Within LAK on r2SCAN geometries, an O atom (bonded to 2 Ga and 1 Zn; 3.49 Å from the defect) at interstitial H (charge +1; as a hydroxyl; nearest metals Zn at 2.4 Å, Zn at 2.5 Å, Ga at 2.6 Å, Zn at 2.7 Å and Ga at 3.0 Å) in a-GaZnO (Ga:Zn = 2:1) (remark: such values missed their lab check; a learned potential made the glass; includes a lasting rearrangement of the glass) is found to have a quadrupole coupling C_Q of ¹⁷O of 5.19 MHz.